First-principles data

Calculations on an O atom (bonded to 2 In and 2 Zn; 3.56 Å from the defect) at an O vacancy holding two H (charge +2; as one H on metal and a hydroxyl; the missing O was bonded to 2 In and 2 Zn; nearest metals Zn at 1.9 Å, In at 2.4 Å, Zn at 2.7 Å, In at 2.7 Å and Zn at 3.1 Å) in a-InZnO (In:Zn = 1:2) with DFT (r2SCAN) (remark: such values missed their lab check; a learned potential made the glass) yield an electric quadrupole coupling constant C_Q of the O-17 nucleus of -2.65 MHz and a quadrupole asymmetry parameter η of 0.89.

With RPBE on rescaled r2SCAN geometries, we obtain for a freestanding nanowire (growth direction [110], diameter 1.94 nm) of NiAl [Pm-3m, no. 221] (102 atoms per unit cell, composition Al51Ni51) (remark: this method missed its lab check on elements' work functions) a workfunction ϕ of 4.32 eV.

With r2SCAN molecular dynamics, we obtain for a recoiling B atom in BN (hexagonal BN structure, bonded to 3 N, 192-atom cell at 0 K, at r2SCAN+rVV10's lattice, kicked along [-0.46 -0.54 1 -0.4], 46° from pointing at a bonded neighbour, on a line that passes 1.0 Å from the N atom 1.0 Å ahead, one trajectory after a recoil of 24.8 eV) a kinetic energy of the primary knock-on atom at 23.2 fs of 2.70 eV, a kinetic energy of the primary knock-on atom at 35.21 fs of 0.76 eV, a kinetic energy of the primary knock-on atom at 51.33 fs of 1.83 eV, a kinetic energy of the primary knock-on atom at 77 fs of 0.94 eV, a kinetic energy of the primary knock-on atom at 116.49 fs of 0.17 eV and a kinetic energy of the primary knock-on atom at 173.3 fs of 0.09 eV.

Calculations on the Cr–Al complex (Cr_i–Al_Si) in diamond cubic Si (lowest-energy structure taken separately for each charge) with DD-r2SCAN yield a lowest principal value of the elastic dipole tensor for q = +1, E_F = E_VBM (positive = expansive) of 4.3 eV, a middle of the three eigenvalues of the elastic dipole P, charge state q = +1, Fermi level pinned at the VBM, P > 0 for expansion of 7.3 eV and a largest eigenvalue of the defect force-dipole tensor at charge +1, with the Fermi level at the valence band edge (positive when the defect expands the lattice) of 10.6 eV.

With DFT (r2SCAN), we obtain for a Ga atom (neighbours O at 1.85, 1.92 and 1.92 Å; H at 1.53 Å; nearest metal Ga at 2.94 Å; 1.53 Å from the defect) at interstitial H (charge -1; as H on metal; nearest metals Ga at 1.5 Å, Zn at 2.3 Å, Ga at 3.1 Å, Ga at 3.2 Å and Ga at 3.2 Å) in amorphous multicomponent oxide with In, Ga and Zn cations in a mole ratio of 1:2:1 (remark: not checked against measurements; a learned potential made the glass; usually not the lowest form at this charge; without the cell's charged background, about 0.2 eV higher per unit of positive charge; with the core hole its sign may differ) a ΔE_B(Ga 1s, initial state) with respect to the pristine-film Ga average of 0.42 eV and a ΔE_B(Ga 1s, initial state) with respect to the same site in the defect-free cell of 0.36 eV.

Calculations on Mo substituting for Al (MoAl) in sapphire (Al2O3) (charge -1, spin 1, about C3 symmetry, nucleus: Mo with 6 O at 2.10 to 2.12 Å, part of the defect and with the most spin) with PBEsol on HSE06 geometries yield a Voronoi atomic spin population ρ of 1.532 electrons.

With r2SCAN+rVV10//rev-vdW-DF2, we obtain for the reaction Ir(hfac)(CO)2* → Ir(hfac)(CO)* + CO* on Ir(211) precovered with 7.7 CO per nm² (1.82 nm² cell, hfac: hexafluoroacetylacetonate) (remark: the same calculation in rev-vdW-DF2 missed its lab check on clean surfaces' barriers) a TS energy vs. gas-phase reactant of -2.05 eV and a transition-state energy relative to that on the clean surface, both referenced to the gas phase of 2.95 eV.

With HSE06 on r2SCAN geometries, we obtain for an In atom (bonded to 5 O and 1 H; to 6 O without the defect; 1.95 Å from the defect) at an O vacancy holding two H (charge 0; as two H on metals; the missing O was bonded to 3 In; nearest metals In at 1.9 Å, In at 2.3 Å, In at 2.4 Å, Zn at 3.2 Å and Zn at 3.3 Å) in a-InZnO (In:Zn = 1:1) (remark: such values missed their lab check, which had only other elements; a learned potential made the glass; includes a lasting rearrangement of the glass) a ¹¹⁵In NMR quadrupolar coupling parameter C_Q of 104 MHz.

Calculations on the reaction Rh(acac)3* → Rh(CH3C(O)CHC(CH2)O)(acac)2* + H* on Rh(111) precovered with 11.4 Al per nm² (1.57 nm² cell, acac: acetylacetonate) with r2SCAN+rVV10//rev-vdW-DF2 (remark: the same calculation in rev-vdW-DF2 missed its lab check on clean surfaces' barriers; the layer has a lower arrangement that the search missed; the surface itself rearranges; the search may have missed a lower arrangement of the layer; the slab's lower magnetic state isn't used) yield a TS energy vs. gas-phase reactant of -3.28 eV and a transition-state energy relative to that on the clean surface, both referenced to the gas phase of -0.34 eV.

With rev-vdW-DF2, we obtain for Co(acac)3* → Co(CH3C(O)CHC(CH2)O)(acac)2* + H* on Co(0001) (acac: acetylacetonate) (remark: close to its periodic image, so may depend on the cell's size; the barrier may be far too high, as the path may not begin at the reactant's lowest pose; it probably has a faster way to split) a length of the breaking C-H bond in the transition state of 1.46 Å, an imaginary frequency of the transition state (magnitude, rigid slab) of 830 cm^-1, a q_ads(TS), net Bader charge of -1.86 e and a change in forward activation energy on including zero-point energy of -0.11 eV.

With DFT-PBEsol, we obtain for the band of the Si-C stretch of CH2 bonded to C and Si (mixed with the skeletal bend at Si bonded to C, two Cl and O; one mode per cell) at the reacting site before the step O-H* + O-Si(nPr)Cl2* → (O)2Si(nPr)Cl* + HCl (earlier: Si(nPr)Cl3 binds at O-H and loses Cl as HCl) on a-SiO2 terminated by OH at an areal density of 4.1 nm⁻² (slab model with a cell area of 1.5 nm²) (remark: such values missed their lab check in r2SCAN+rVV10; one small patch, and a learned potential made the glass) a harmonic wavenumber of 757 cm^-1.

Calculations on an O atom (neighbours Zn at 1.82 Å (which has 4 O), Zn at 1.88 Å (4 O), Zn at 1.92 Å (4 O); 3.14 Å from the defect) at an O vacancy holding one H (charge +1; as H on metal; the missing O was bonded to 4 Zn; nearest metals Zn at 1.8 Å, Zn at 1.9 Å, Zn at 2.6 Å, Zn at 2.7 Å and Zn at 3.1 Å) in a-GaZnO (Ga:Zn = 1:5) with DFT (r2SCAN) (remark: such values missed their lab check; a learned potential made the glass) yield an electric quadrupole coupling constant C_Q of the O-17 nucleus of 4.50 MHz and a quadrupole asymmetry parameter η of 0.32.

Calculations on C on O's site next to N on O's site in HfO2 [Pca21] (charge 0, spin 1/2, on the O site with 4 Hf at a mean 2.18 Å and the O site with 4 Hf at a mean 2.18 Å, about C1 symmetry, nucleus: Hf with 6 O at 2.02 to 2.25 Å and 1 N at 2.53 Å, 3.6 Å from the atom with the most spin) with PBEsol on HSE06 geometries (remark: the electron may be partly the host's own; the isotropic part lacks core polarization) yield an isotropic component of the ¹⁷⁷Hf hyperfine tensor of 32.3 MHz and an axial part (A∥ − A_iso)/2 of the ¹⁷⁷Hf hyperfine tensor of 2.98 MHz.

Calculations on the reaction EtCpH* → (EtCp)* + H* on Al-terminated Ni2Al3(10-11) (EtCpH: 1-ethylcyclopentadiene) with harmonic transition-state theory on RPBE//rev-vdW-DF2 yield a log10 of the rate constant of the forward reaction in s⁻¹ at 200 °C of 9.8, a log10 of the rate constant of the forward reaction in s⁻¹ at 300 °C of 10.5, a log10 of the rate constant of the forward reaction in s⁻¹ at 400 °C of 11.0, a log₁₀(k_−1/s⁻¹), reverse step, per site with θ = 1 for each reacting adsorbate, T = 300 °C of 6.7 and a log10 of the reactive sticking probability at 300 °C of -2.1.

With binary-encounter-Bethe (BEB) theory on G0W0 levels//ωB97X-D3(BJ), we obtain for gaseous BCl2Br (name: bromodichloroborane) (remark: not checked against measurements) an electron energy at the ionization cross section maximum of 67 eV.

With r2SCAN+rVV10, we obtain for the reaction H(surface) + 1/2 Cl2(g) → Cl(surface) + 1/2 H2(g) on Ge(110), with one H on each top Ge atom, after replacing 0.7 H per nm² by Cl (1.36 nm² cell) (remark: this method missed its lab check on metals) a mean reaction energy between zero coverage and this coverage of -1.70 eV.

Calculations on the band of the wag of NH2 bonded to Hf and Si (mixed with the twist of NH2 bonded to Hf and Si; one mode per cell) at the reacting site after the step N-H* + HfCl4 → N-HfCl3* + HCl on β-Si3N4(10-10) functionalized with NH2 at 4.5/nm² and NH at 4.5/nm² (slab model with a cell area of 1.3 nm²) with rev-vdW-DF2 (remark: such values missed their lab check in r2SCAN+rVV10; the product may have lower forms) yield a harmonic wavenumber of 959 cm^-1.

With RPBE//rev-vdW-DF2, we obtain for the reaction 5 Ni(dmap)2(g) + 3 AlI3(g) → Ni5Al3(s) + 5 Hdmap(g) + 5 CH3N(CH3)CH2C(CH3)O(g) + 9/2 I2(g) (Hdmap: 1-dimethylamino-2-propanol, dmap: 1-dimethylamino-2-propoxide) (remark: this method missed its lab check, putting depositions too far uphill) an electronic energy change of the reaction, ΔE of 1.14 eV, a free energy change of the reaction at 200 °C, 1 bar of each gas of -5.76 eV, a free energy change of the reaction at 300 °C, 1 bar of each gas of -7.10 eV and a free energy change of the reaction at 400 °C, 1 bar of each gas of -8.43 eV.

Calculations on the reaction O-H* + ZrCp(NMe2)3 → O-Zr(C5H5)(NMe2)2* + HNMe2 (first ligand exchange) on amorphous InGaZnO4 with 6.9 OH per nm² (1.16 nm² cell) with r2SCAN+rVV10 (remark: one patch of a glass that a learned potential made) yield a saddle-point distance R(H···N) of the bond formed in the reaction of 1.35 Å, a saddle-point distance R(Zr···O) of the bond formed in the reaction of 2.08 Å, a saddle-point distance R(O···H) of the bond broken in the reaction of 1.18 Å, a saddle-point distance R(Zr···N) of the bond broken in the reaction of 2.28 Å and a TS imaginary frequency (lower bound) of 1123 cm^-1.

With harmonic transition-state theory on rev-vdW-DF2, we obtain for *CH3CH(CH3)OH → *CH3C(CH3)OH + *H on Mo(110) predosed with fluorine to 10.7 atoms nm⁻² (periodic surface cell of 1.12 square nanometres) (remark: this method missed its lab check on clean surfaces' barriers; the layer has a lower arrangement that the search missed; the barrier may be too high, as the path starts above the reactants' lowest state; the barrier may be too low, as DFT didn't follow the whole path; may be too fast, as any rise to the separated fragments isn't counted) a log10 of the rate constant of the forward reaction in s⁻¹ at 200 °C of -2.1, a log10 of the rate constant of the forward reaction in s⁻¹ at 300 °C of 0.6 and a log10 of the rate constant of the forward reaction in s⁻¹ at 400 °C of 2.5.

With DFT (r2SCAN), we obtain for a Zn atom (with a share of the trapped electrons; neighbours O at 2.01, 2.05, 2.06 and 2.29 Å; nearest metal Zn at 2.63 Å; 1.67 Å from the defect) at an O vacancy with one H 2.5 Å away (charge -1; as H on metal; the missing O was bonded to 1 In and 3 Zn; the metals nearest to the vacant site are Zn at 1.5 Å, Zn at 1.7 Å, In at 2.1 Å, Zn at 2.1 Å and Zn at 3.1 Å) in a-InZnO (In:Zn = 1:3) (remark: a learned potential made the glass; it may ionize in a larger cell; metals trap two of the electrons, and in HSE06 such forms are almost never as stable as charge +1) a n_s(defect) − n_s(no defect) within the same atom's sphere of 0.05.

With r2SCAN+rVV10, we obtain for a tetragonal P4mm PbZr0.5Ti0.5O3(001) ferroelectric capacitor with Ni(001) electrodes under short-circuit boundary conditions (16 cation planes thick, ending in (Zr,Ti)O2 below and PbO above, ordered alloy, fcc Ni strained to fit the film, single domain, polarized away from the top interface, at the interface that the polarization points toward) (remark: not checked against measurements; an interface reacted) an areal density of contacts between oxygen in the film and nickel in the electrode of 12.6 per nm², a length of the shortest contact between oxygen in the film and nickel in the electrode of 2.04 Å, an average contact length d_avg from oxygen in the film to nickel in the electrode of 2.05 Å, an areal density of contacts between zirconium in the film and nickel in the electrode of 15.7 per nm², a length of the shortest contact between zirconium in the film and nickel in the electrode of 2.33 Å and an average contact length d_avg from zirconium in the film to nickel in the electrode of 2.86 Å.

With LC-ωPBE-D3(BJ)/SMD//B3LYP-D4 with no outer waters, we obtain for [Fe(C2H8N2)(H2O)4]²⁺ + C2H8N2 = [Fe(C2H8N2)2(H2O)2]²⁺ + 2 H2O (aqueous) (ligand, in any protonation state: ethylenediamine) (remark: the same calculation in ωB97M-V/SMD missed its lab check; the method's mean absolute error on like measurements is 10.4 log units) a log10 of the stability constant at 25 °C of 10.7.

Calculations on the F–Fe complex (F_i–Fe_Ga) in wurtzite GaN [P63mc, no. 186] (charge -1, spin 5/2, about Cs symmetry, nucleus: F with 1 Fe at 1.95 Å and 2 Ga at 1.99 Å, part of the defect, 1.95 Å from the atom with the most spin) with DD-PBE0 on HSE06 geometries yield a ¹⁹F isotropic hfc constant of 70.9 MHz, an anisotropic hf coupling A_aniso of ¹⁹F (A∥ = A_iso + 2A_aniso) of 28.1 MHz and a Voronoi atomic spin population ρ of 0.072 electrons.

With PBEsol on HSE06 geometries, we obtain for the vacancy–Zr complex (VN–ZrAl) in wurtzite AlN (charge -1, spin 1/2, about Cs symmetry, nucleus: N with 4 Al at 1.87 to 1.95 Å, 3.52 Å from the atom with the most spin, mean of 2 alike) (remark: the sign means little, as η is near 1) a ¹⁴N quadrupole coupling constant e²qQ/h of 0.27 MHz.

Calculations on the gas-phase protolysis ReF6 + (CH3)2NNH2 → Re(CH3N(CH3)NH)F5 + HF with PW6B95-D3(BJ)//ωB97X-D3(BJ) (remark: the same calculation in ωB97M-V missed its lab check on transition metals' reaction enthalpies; strong spin-orbit coupling is left out) yield a reaction enthalpy ΔH_r (298 K) of -105.6 kJ/mol.

With HSE06 ΔSCF on r2SCAN+rVV10 geometries, we obtain for a C atom (in C4H8O; bonded to H, O and C, and to O of the surface) of reacted butanal (turned into C4H9O2 (with OH from the slab, on Ti)) on hydroxylated anatase TiO2(001), with 4.7 terminal OH per nm² (coverage 0.78 per nm²) (remark: not checked against measurements; the real surface's full reconstruction is left out; other products may be lower) a core-level C 1s binding-energy shift (relative to C bonded to H, O and C in gaseous butanal) of -0.42 eV.

With HISS, we obtain for S substituting for O (SO) in HfZrO4 [Pc, no. 7] (at an O site coordinated by 2 Hf and 1 Zr (mean distance 2.11 Å), magnetic moment 0 μB in charge state +2 and 1 μB in charge state +1, metastable configuration in charge state +1) (remark: a lower electronic state was found; one charge is never the lowest (negative U); the carrier changes its orbital on the way; one vibration describes it poorly; such barriers missed their lab check, and real ones can be far lower) a non-radiative electron-capture barrier by Marcus theory, starting from charge state +2 of 0.01 eV.

With DFT (r2SCAN), we obtain for 4H-SiC (P63mc) with a substitutional Pb concentration of 3.0×10²¹/cm³ (6.25% of C lattice sites) (uncharged dopants in a regular array, each on a hexagonal site next to 4 silicon atoms, r2SCAN lattice as before doping, 3m symmetry at the dopant, SOC ignored) (remark: not checked against measurements; the structure may be peculiar to so small a cell; another form is close in energy, and other methods may prefer it; the doped cell is a semimetal) a theoretical mean energy of the lowest Pb p level in the gap (above the valence band edge) of 1.24 eV, a theoretical bottom of the lowest Pb p level in the gap (above the valence band edge) of 0.87 eV, a theoretical top of the lowest Pb p level in the gap (above the valence band edge) of 1.59 eV, a filling of the lowest Pb p level in the gap of 100 % and a share on Pb of the lowest Pb p level in the gap of 33 %.

Calculations on the Y–Al complex (YZr–AlZr) in m-ZrO2 (charge -1, spin 1/2, about C1 symmetry, nucleus: Zr with 7 O at 2.08 to 2.22 Å, 3.2 Å from the atom with the most spin) with r2SCAN on HSE06 geometries (remark: this charge is never the stable one) yield a quadrupolar coupling constant of ⁹¹Zr of -22.3 MHz and a Voronoi atomic spin population ρ of -0.005 electrons.

Calculations on the H–Al complex (H_i–Al_Mg) in rocksalt MgO (charge +1, spin 1/2, about Cs symmetry, nucleus: Mg with 1 H at 1.87 Å and 6 O at 2.07 to 2.20 Å, 1.87 Å from the atom with the most spin, mean of 2 alike) with PBEsol on HSE06 geometries (remark: this charge is never the stable one; the isotropic part lacks core polarization) yield a ²⁵Mg isotropic hyperfine coupling constant of 0.29 MHz and a ²⁵Mg axial hyperfine parameter b (A∥ = a + 2b) of -0.68 MHz.

Calculations on an O atom (bonded to 1 In and 2 Ga; 3.59 Å from the defect) at interstitial H (charge -1; as a hydroxyl; nearest metals Ga at 2.3 Å, Ga at 2.8 Å, Ga at 2.8 Å, Ga at 2.8 Å and Ga at 3.2 Å) in a-InGaO (In:Ga = 1:5) with HSE06 on r2SCAN geometries (remark: such values missed their lab check; a learned potential made the glass; the structure isn't a minimum in HSE06; metals trap two of the electrons, and in HSE06 such forms are almost never as stable as charge +1) yield an electric quadrupole coupling constant C_Q of the O-17 nucleus of 5.72 MHz.